Calculated properties

Q: What does DFT-r2SCAN give for monoclinic Ca4Cu5Ge3 (space group Cm, monoclinic)?
A: The resistivity–mean free path product along the worst axis is 85.0 ×10⁻¹⁶ Ω m².

Q: What does DFT-r2SCAN give for tetragonal Cu2InAlS4 (space group I-42m, tetragonal)?
A: The dE_g/dP is 50.4 meV/GPa, the calculated derivative of the band gap with respect to ln V is -4.11 eV, the calculated V(∂Eg^dir/∂V) is -4.11 eV and the B is 81.5 GPa.

Task: estimate the r²SCAN+rVV10 result for (NH4)2SiF6 (space group P63mc).
Answer: N 2p orbital occupancy per atom 4.2, DOS-weighted average of E − E_VBM over occupied N 2p states -5.36 eV, H 1s orbital occupancy per atom 0.4, DOS-weighted average of E − E_VBM over occupied H 1s states -5.42 eV, Si 3p orbital occupancy per atom 0.6 and DOS-weighted average of E − E_VBM over occupied Si 3p states -3.69 eV

Q: What does DFT-r2SCAN give for Nb2Cr2C3 (space group C2/m)?
A: The bulk modulus is 229 GPa.

Q: What does DFT-r2SCAN give for cubic UNpMnFe (space group F-43m, cubic)?
A: The U 6d PDOS at EF (states/eV/U atom) is 0.21, the U 5f PDOS at EF (states/eV/U atom) is 1.20, the Np 6d PDOS at EF (states/eV/Np atom) is 0.059, the Np 5f PDOS at EF (states/eV/Np atom) is 1.12, the Mn 3d PDOS at EF (states/eV/Mn atom) is 0.65 and the Fe 3d PDOS at EF (states/eV/Fe atom) is 0.88.

Q: What does DFT-r2SCAN give for tetragonal Ti2Pd9Sn (space group P4/mmm, tetragonal)?
A: The DOS at the Fermi level is 0.14 per eV per atom.

Task: estimate the DFT-r2SCAN result for HfRhPd2 (space group P4/mmm).
Answer: EFG Vzz (Pd) -6.65 ×10²¹ V/m², quadrupole asymmetry parameter for palladium 0.13, Pd NQCC (absolute value) 106 MHz and highest ν_NQR(Pd) 31.7 MHz

Task: estimate the DFT-r2SCAN result for Ba2TbSbO6 (space group Fm-3m).
Answer: EFG Vzz (Ba) 0.00 ×10²¹ V/m², EFG Vzz (Tb) 0.00 ×10²¹ V/m², EFG Vzz (Sb) 0.00 ×10²¹ V/m², EFG Vzz (O) 6.35 ×10²¹ V/m², quadrupole asymmetry parameter for oxygen 0.00 and O NQCC (absolute value) 3.93 MHz

Task: estimate the DFT-r2SCAN result for tetragonal NiRuAl2 (space group P4/mmm, tetragonal).
Answer: G 114 GPa, elastic modulus (E) 287 GPa, Poisson's ratio (μ) 0.25, ρ 7.05 g/cm^3, B 194 GPa and elastic anisotropy (universal index) 0.10

Q: What does DFT-r2SCAN give for Sc12MgCo5 (space group Immm)?
A: The EFG Vzz (Mg) is -0.89 ×10²¹ V/m², the quadrupole asymmetry parameter for magnesium is 0.51, the Mg NQCC (absolute value) is 4.28 MHz and the highest ν_NQR(Mg) is 1.23 MHz.

Task: estimate the DFT-r2SCAN result for orthorhombic Sc2Pt4GaGe (space group Amm2, orthorhombic).
Answer: σ_abs/V for a small spherical nanoparticle in water at λ = 400–700 nm 13 μm²/μm³ and σ_abs/V for a small spherical nanoparticle in water at λ = 700–1350 nm 4.9 μm²/μm³

Task: estimate the r²SCAN+rVV10 result for monoclinic Co2TaS3 (space group P2_1/m, monoclinic).
Answer: plasma frequency 0.40 eV, RMS Fermi velocity 2.28 ×10⁵ m/s, ρ0 × λ 815 ×10⁻¹⁶ Ω m², min. plasma freq. 0.10 eV, maximum Drude plasma frequency 0.67 eV and resistivity–mean free path product along the best axis 314 ×10⁻¹⁶ Ω m²

Task: estimate the r²SCAN+rVV10 result for C2H5N4Cl (space group P21).
Answer: elastic tensor component C11 22.2 GPa, elastic tensor component C12 17.1 GPa, elastic tensor component C13 10.7 GPa, elastic tensor component C22 32.4 GPa, elastic tensor component C23 8.9 GPa and elastic tensor component C33 17.9 GPa

Task: estimate the DFT-HSE06 result for trigonal TlSrCeCl6 (space group P-31c, trigonal).
Answer: calculated band gap Eg 4.83 eV

Q: What does DFT-r2SCAN give for tetragonal Zr5MnFe4 (space group P4/mmm, tetragonal)?
A: The Zr 4d PDOS at EF (states/eV/Zr atom) is 0.52, the Mn 3d PDOS at EF (states/eV/Mn atom) is 0.78 and the Fe 3d PDOS at EF (states/eV/Fe atom) is 0.43.

Q: What does DFT-r2SCAN give for orthorhombic Th2Al7 (space group Pbam, orthorhombic)?
A: The Th 6d orbital occupancy per atom is 3.1, the occupied Th 6d band center relative to the Fermi level is -2.40 eV, the Th 5f orbital occupancy per atom is 0.5, the occupied Th 5f band center relative to the Fermi level is -1.44 eV, the Al 3p orbital occupancy per atom is 2.0 and the occupied Al 3p band center relative to the Fermi level is -3.24 eV.